## orthorhombic TiTaCo₂Al₄ (Pmm2, orthorhombic), molybdenum-for-tantalum substitution (Mo_Ta), 1/4 substitution
BEEF-vdW results
density of electronic states g(E) within roughly 0.4 eV on either side of the Fermi level: 0.561 states/eV per atom

## orthorhombic NiHfAs₂ (Pnma, orthorhombic), (001) face, 13.0-Å-thick slab
optB88-vdW results
remark: doubtful: it includes the strain energy of another functional's geometry
surface energy γ: 1.47 J/m2